DFT results

## zinc-blende CdS (F-43m), Y on Cd's site
r2SCAN with HSE06 band edges results
remark: further charges may be stable
(+/0) level relative to the valence band maximum: 2.08 eV
(+/0) level's depth below the conduction band minimum: 0.03 eV